Computed values

crystal & case & method & remark & ⁷⁵As isotropic hfcc [MHz] & axial hyperfine interaction parameter b for ⁷⁵As (where A∥ = a + 2b) [MHz] \\
\hline
GaAs (gallium arsenide) & Sn atom occupying a Ga lattice site next to an As antisite on the Ga site, charge 0, spin 1/2, about Cs symmetry, nucleus: As with 3 Ga at 2.43 to 2.45 Å and 1 As at 2.51 Å, 2.51 Å from the atom with the most spin, mean of 2 alike & r2SCAN on HSE06 geometries & the isotropic part lacks core polarization; in a test radical the isotropic part was over 25% off the all-electron value & 105 & 30.2 \\